## 4H-SiC (P63mc), Ge on Si's site next to O on C's site
HSE06 hybrid DFT results
binding energy of the complex for Fermi energy at the valence band edge (positive = bound): 0.11 eV
binding energy of the complex for Fermi energy at mid-gap (positive = bound): 0.11 eV
binding energy of the complex for Fermi energy at the conduction band edge (positive = bound): 0.52 eV
binding energy of the complex for neutral defects (positive = bound): 0.52 eV

## alpha-quartz silica (P3₂21, trigonal), lithium–magnesium complex (Liᵢ–Mg_Si)
PBE0 results
binding energy of the complex for (Mg_Si-Liᵢ)× from Mg_Si′ + Liᵢ• (positive = bound): 1.73 eV
binding energy of the complex for (Mg_Si-Liᵢ)′ from Mg_Si′′ + Liᵢ• (positive = bound): 2.75 eV